Compound  Symmetry  Functional  Formation energy per atom [eV/atom]
rhombohedral RaMg<sub>2</sub>(AsO<sub>4</sub>)<sub>2</sub>  R-3, rhombohedral  r²SCAN  -2.34
monoclinic BaHgF<sub>4</sub>  C2/c, monoclinic  r²SCAN  -2.88